Simulation summary

| Compound | System | Method | Remark | Result |
|---|---|---|---|---|
| P-4m2 phase of GaAlAs2 with carbon substituted for 3.12% of its gallium atoms (3.4×10²⁰ dopants per cm³) | ordered alloy, periodic array of neutral dopants, at the undoped r2SCAN lattice, no spin-orbit coupling | TASK on r²SCAN geometries | not checked against measurements | calculated centre of gravity of the minority-spin impurity band in the band gap above the top of the valence band 1.45 eV; calculated lowest energy of the in-gap impurity band in the minority-spin channel with respect to the valence band edge 1.07 eV; calculated top of the minority-spin in-gap impurity band relative to the VBM 1.56 eV; percentage occupancy of the spin-down (minority) impurity band in the gap 26 %; C-projected weight of the in-gap impurity band (minority spin) 22 %; contribution of the atoms neighboring C to the minority-spin in-gap impurity band 37 % |
| Si-site-doped SiGe (F-43m) with 7.3×10²⁰ Cd atoms per cm³ (3.12% of that sublattice) | ordered alloy, periodic array of neutral dopants, at the undoped r2SCAN lattice, no spin-orbit coupling | LAK on r²SCAN geometries | not checked against measurements; its carriers are neither clearly free nor bound; the valence band edge is ill-defined | calculated centre of gravity of the minority-spin impurity band in the band gap above the top of the valence band 0.28 eV; calculated lowest energy of the in-gap impurity band in the minority-spin channel with respect to the valence band edge 0.12 eV; calculated top of the minority-spin in-gap impurity band relative to the VBM 0.52 eV; percentage occupancy of the spin-down (minority) impurity band in the gap 12 %; Cd-projected weight of the in-gap impurity band (minority spin) 15 %; contribution of the atoms neighboring Cd to the minority-spin in-gap impurity band 34 % |
| P63mc 4H-SiC with 1.56% substitution of Si by Mn (7.6×10²⁰ cm⁻³) | periodic array of neutral dopants, site beside 4 C (quasi-cubic), at the undoped r2SCAN lattice, site symmetry 3m, no spin-orbit coupling | LAK on r²SCAN geometries | not checked against measurements; another form is close in energy, and other methods may prefer it | calculated centre of gravity of the minority-spin impurity band in the band gap above the top of the valence band 2.99 eV; calculated lowest energy of the in-gap impurity band in the minority-spin channel with respect to the valence band edge 2.89 eV; calculated top of the minority-spin in-gap impurity band relative to the VBM 3.04 eV; percentage occupancy of the spin-down (minority) impurity band in the gap 0.0 %; Mn-projected weight of the in-gap impurity band (minority spin) 73 %; contribution of the atoms neighboring Mn to the minority-spin in-gap impurity band 4 % |
| HfS2 (P-3m1) with P on 2.08% of the S sites (6.2×10²⁰ cm⁻³) | bulk layered crystal, periodic array of neutral dopants, at the undoped r2SCAN+rVV10 lattice, no spin-orbit coupling | HSE06 on r²SCAN+rVV10 geometries | not checked against measurements; the valence band edge is ill-defined | calculated centre of gravity of the minority-spin impurity band in the band gap above the top of the valence band 0.95 eV; calculated lowest energy of the in-gap impurity band in the minority-spin channel with respect to the valence band edge 0.92 eV; calculated top of the minority-spin in-gap impurity band relative to the VBM 0.99 eV; percentage occupancy of the spin-down (minority) impurity band in the gap 0.0 %; P-projected weight of the in-gap impurity band (minority spin) 34 %; contribution of the atoms neighboring P to the minority-spin in-gap impurity band 24 % |
| 2H-MoTe2 (P63/mmc) with V on 12.5% of the Mo sites (1.6×10²¹ cm⁻³) | bulk layered crystal, periodic array of neutral dopants, at the undoped r2SCAN+rVV10 lattice, no spin-orbit coupling | LAK on r²SCAN+rVV10 geometries | not checked against measurements; its carriers are neither clearly free nor bound; the valence band edge is ill-defined | calculated centre of gravity of the minority-spin impurity band in the band gap above the top of the valence band 0.18 eV; calculated lowest energy of the in-gap impurity band in the minority-spin channel with respect to the valence band edge 0.10 eV; calculated top of the minority-spin in-gap impurity band relative to the VBM 0.34 eV; percentage occupancy of the spin-down (minority) impurity band in the gap 3 %; V-projected weight of the in-gap impurity band (minority spin) 18 %; contribution of the atoms neighboring V to the minority-spin in-gap impurity band 15 % |
| 1.56 at.% Cd-substituted Si (Fd-3m, impurity density 7.7×10²⁰ cm⁻³) | periodic array of neutral dopants, at the undoped r2SCAN lattice, no spin-orbit coupling | HSE06 on r²SCAN geometries | not checked against measurements; its carriers are neither clearly free nor bound; the valence band edge is ill-defined | calculated centre of gravity of the minority-spin impurity band in the band gap above the top of the valence band 0.57 eV; calculated lowest energy of the in-gap impurity band in the minority-spin channel with respect to the valence band edge 0.35 eV; calculated top of the minority-spin in-gap impurity band relative to the VBM 0.74 eV; percentage occupancy of the spin-down (minority) impurity band in the gap 0.0 %; Cd-projected weight of the in-gap impurity band (minority spin) 18 %; contribution of the atoms neighboring Cd to the minority-spin in-gap impurity band 31 % |